First-principles data

* GaInBa₃Si₂ (Imm2, orthorhombic): r2SCAN modulus of rigidity 23.0 GPa, Young's modulus E 57.0 GPa, Poisson coefficient 0.24, theoretical density 4.79 g/cm³, bulk modulus 36.6 GPa, universal anisotropy index A^U 0.49
* SnBaF₄ (Cmcm, orthorhombic): HSE06 theoretical direct gap Eg^dir 4.50 eV, theoretical band gap in the presence of spin-orbit coupling 4.27 eV, theoretical direct gap Eg,dir with spin-orbit coupling included 4.48 eV